Computed values

Formula & Space group & Case & Method & Formation enthalpy [eV] \\
\hline
Mo4S5Se3 & P3m1 & neutral S vacancy (site 5 of 5), 36-atom cell, from the pure elements & rev-vdW-DF2 & 3.29 \\
rhombohedral Ge$_3$Si & R$\bar{3}$m & neutral germanium monovacancy (VGe) (site 3 of 3), 32-atom simulation cell, Si-rich chemical potentials & PBE & 2.19 \\